Within a collision-limit estimate on ωB97M-V//PBE0-D3(BJ), the gas-phase reaction Al(nBu)Cl2 → AlCl2 + nBu (remark: not checked against measurements) is found to have a maximum possible log10 k∞ at 200 °C, k∞ in s⁻¹ of -18.1, a maximum possible log10 k∞ at 300 °C, k∞ in s⁻¹ of -11.4 and a maximum possible log10 k∞ at 400 °C, k∞ in s⁻¹ of -6.7. An O atom (bonded to 3 In at 2.05 to 2.13 Å) in InGaZnO4 in a low-density amorphous state at 5.24 g/cm³ (no defects, quench #8) was studied in r2SCAN with semicore states (remark: such values missed their lab check; a learned potential made the glass), where its ¹⁷O quadrupolar coupling constant C_Q equals 5.65 MHz. A vacancy of O in α-quartz SiO2 (space group P3221) (charge +1, spin 1/2, about C1 symmetry, nucleus: O with 2 Si at 1.61 Å, 4.2 Å from the atom with the most spin, mean of 2 alike) was studied in PBEsol on HSE06 geometries (remark: this charge is never the stable one), where its isotropic hyperfine interaction with the oxygen-17 nucleus equals -4.62 MHz, its anisotropic part b of the ¹⁷O hyperfine interaction (A∥ = a_iso + 2b) equals -0.40 MHz, its nuclear quadrupole coupling constant of ¹⁷O equals -5.11 MHz and its atomic spin population (Voronoi partitioning) equals 0.003 electrons. a freestanding Hf0.5Zr0.5O2 membrane with (001) faces and 6 cation layers, derived from the polar oIII polymorph (Pca2_1) (polar axis c, Hf and Zr in alternate planes, with 1 × (O replaced by N on the positive face and H⁺ added on the negative face) per 26 Å² cell) was studied in PBEsol on r2SCAN+rVV10 geometries (remark: not checked against measurements; rough, as the bare film leaves this phase), where its per-pair energy of placing charges on the bare film's surfaces by reaction with NH3 and elimination of H2O (negative means energetically favourable) equals 2.301 eV. Within binary-encounter-Bethe (BEB) theory on Hartree-Fock orbitals with an ωB97M-V threshold, gaseous WF4(NH2) (name: amidotetrafluorotungsten) (remark: not checked against measurements; Hartree-Fock's electronic state may differ from DFT's) is found to have a maximum total electron ionization cross section σ_max of 9.51 Å² and an electron energy at which the ionization cross section peaks of 112 eV. the reactant complex of the gas-phase ligand exchange ScCp2Cl + BH3 → ScHCp2 + BH2Cl (singlet) was studied in ωB97X-D3(BJ), where its r_B–Cl (bond formed during the reaction) equals 4.07 angstrom and its B–Cl Mayer BO (bond made in the reaction) equals 0.00. Within PBEsol with a finer k-mesh on r2SCAN+rVV10 geometries, a zero-bias MIM junction of FE Hf0.5Zr0.5O2(001) (Pca2_1) with V(110) on both sides (MFM stack with abrupt interfaces, single-domain ordered-alloy FE of 8 cation layers, BCC vanadium strained to the FE lattice, P counted from nonpolar cubic fluorite) (remark: the same calculation in HSE06 missed its lab check) is found to have a φ_Bn at the interface where P points from the electrode into the film of 0.90 eV, an n-type SBH (polarization into the interface) of 0.47 eV, a Φ_p (P pointing away from the interface) of 3.14 eV and a hole Schottky barrier height with polarization pointing toward the interface of 3.56 eV. Within PBEsol + non-self-consistent spin-orbit coupling on rescaled r2SCAN geometries, an isolated [100] wire in vacuum, 0.48 nm in diameter, of cubic Mo3Al (space group Pm-3n) (Al2Mo4 per period, 6 atoms in total) is found to have a density of states at the Fermi level of 0.677 states/(eV atom).